Simulation summary

Bi2LaO4I (P4/mmm), (102) facet, terminated by O over O and LaBi2I, from the bulk band edges / r2SCAN / ionisation energy 5.71 eV
RhEuSr3O6 (R-3c), (02-21) facet, terminated by O (out of SrEuO2) over O, Sr2Rh, O, O and SrEuO2, from the bulk band edges / r2SCAN / ionisation energy 3.68 eV
Fe2Sr3O5Cl2 (I4/mmm), (001) facet, terminated by Cl over Sr, from the bulk band edges / HSE06 / ionisation energy 6.64 eV
Sn2TiO4 (P4_2/mbc), (110) facet, terminated by Sn over O, from the bulk band edges / HSE06 / ionisation energy 4.96 eV
C2H3KS3 (P2_1/c), (101) facet, terminated by H over H (out of CH), CH (out of KCHS), S, S, KS (out of KCHS), C (out of CH) and H, from the bulk band edges / r2SCAN+rVV10 / ionisation energy 5.25 eV
orthorhombic Ba2SiO4 (Pnma), (101) facet, terminated by 2 O over Ba, from the bulk band edges / r2SCAN / ionisation energy 5.13 eV
P2Se2O9 (Cc), (010) facet, terminated by O (out of SeO2) over SeO (out of SeO2) and PO, from the bulk band edges / HSE06 / ionisation energy 9.43 eV
EuB2H8 (Pbcn), (001) facet, terminated by H over H, from the bulk band edges / r2SCAN / ionisation energy 4.05 eV
wadsleyite (Mg2SiO4) (Imma), (001) facet, terminated by a half layer of Mg2O8 over Mg, from the bulk band edges / HSE06 / ionisation energy 7.98 eV
Ca4SiN4 (P21/c), (001) surface, ending in Ca over N, from the bulk band edges / r2SCAN / ionisation energy 1.98 eV
tetragonal perovskite ZrSrO3, (110) facet, terminated by Sr2O2 over O, from the bulk band edges / HSE06 / ionisation energy 5.30 eV
K2Co(CO3)2·4H2O (P2_1/c), (10-1) facet, terminated by 2 H over a half layer of O4H4, O and KC, from the bulk band edges / HSE06 / ionisation energy 5.78 eV
InAg2BSe4 (I-4), (101) facet, terminated by Se over B, Se and In, from the bulk band edges / HSE06 / ionisation energy 6.11 eV
SbAsTe3 (C2/m), (201) facet, terminated by Te over Te and As, from the bulk band edges / r2SCAN+rVV10 / ionisation energy 4.78 eV
Ba5Ir2O10 (C2221), (110) surface, ending in half a plane of Ba4O2 over O, from the bulk band edges / HSE06 / ionisation energy 3.59 eV
Ce2NCl3 (Ibam), (110) facet, terminated by a half layer of Cl over Cl, from the bulk band edges / r2SCAN+U / ionisation energy 4.78 eV
BaCo2As2O8 (R-3), (01-12) facet, terminated by O over Co, from the bulk band edges / HSE06 / ionisation energy 6.69 eV
Ho2CuS2O14Te2 (P-1), (001) facet, terminated by Ho over O, from the bulk band edges / r2SCAN (remark: 4f levels left out) / ionisation energy 6.69 eV
inverse spinel Ga2MgO4 (P4_122), (100) facet, terminated by a half layer of Ga2O4 over MgGa3O4, from the bulk band edges / HSE06 / ionisation energy 8.56 eV
AgSrP (P6_3/mmc), (10-11) facet, terminated by a half layer of Sr over Ag, from the bulk band edges / r2SCAN / ionisation energy 2.29 eV
HgAgPS4 (Pc), (10-1) facet, terminated by a half layer of S over S and AgHgP, from the bulk band edges / r2SCAN / ionisation energy 6.67 eV
Cu4CaSr3O8 (Pmmm), (010) facet, terminated by Cu4O4 over Sr3CaO4, from the bulk band edges / r2SCAN / ionisation energy 5.97 eV
Nb2La5O12 (C2/m), (100) facet, terminated by 2 La over 4 O, from the bulk band edges / r2SCAN (remark: The ionisation energy lies outside the usual range, so it may be wrong) / ionisation energy 1.63 eV
NH4AsO2 (P2_1/c), (100) facet, terminated by H over NH2O, from the bulk band edges / HSE06 / ionisation energy 5.73 eV
SiO2 (P6_222), (11-20) facet, terminated by a half layer of Si over 2 O, from the bulk band edges / r2SCAN / ionisation energy 8.27 eV; vs experimental value: SiO2 (amorphous): ionisation energy 9.4 eV
parawollastonite (CaSiO3) (P21/c), (10-2) surface, ending in O (out of Ca2O) over 2 Ca (out of Ca2O) and O, from the bulk band edges / HSE06 / ionisation energy 6.84 eV
MoNaK2F6 (Fm-3m), (110) facet, terminated by 2 F over K2NaMoF2, from the bulk band edges / r2SCAN+U / ionisation energy 5.78 eV
Ni3Nd4O8 (I4/mmm), (105) facet, terminated by O over Nd, from the bulk band edges / r2SCAN+U (remark: 4f levels left out) / ionisation energy 4.29 eV
SnAl2Te (I-42d), (001) facet, terminated by a half layer of Al over SnTe, from the bulk band edges / HSE06 / ionisation energy 5.48 eV
Ga2HgSe2 (R-3m), (0001) facet, terminated by a half layer of Hg over Se, from the bulk band edges / r2SCAN+rVV10 / ionisation energy 5.56 eV
C28H28Cu2I2N6S2 (P-1), (001) facet, terminated by 2 H (out of CH2) over a half layer of H, N, C, C, C, S (out of HS) and CH, from the bulk band edges / r2SCAN+rVV10 / ionisation energy 4.33 eV
AgCuHgSiSe4 (I-4), (001) surface, ending in Cu (out of AgCu) over 2 Se, from the bulk band edges / r2SCAN / ionisation energy 5.01 eV